DFT results

diffusion of Pd along the coincidence interface between Ir(111) and Ti-terminated TiN(111), surface cell ratio 16:13, misorientation 13.9°, ε1 = 0.8% and ε2 = 0.8% in TiN by r²SCAN (remark: this method missed its lab check; an idealized interface; metastable, as the host can rebuild around the defect) => energy of the Pd_Ir–V_Ir pair relative to the most stable Pd state there 1.21 eV